At the TASK on r2SCAN+rVV10 geometries level, (001)-oriented polar orthorhombic Hf₀.₅Zr₀.₅O₂ (space group Pca2_1) between short-circuited titanium-terminated TiN(111) electrodes (8 cation planes thick, ordered alloy, rock-salt TiN strained to the film, abrupt single-domain model, polarization relative to cubic fluorite, W in place of the metal of the electrode's first plane at the top interface, polarized toward the top interface) (remark: not checked against measurements; the reference film became distorted at an interface) shows a shift of the top interface's electron barrier from the unmodified interface's of 1.43 eV.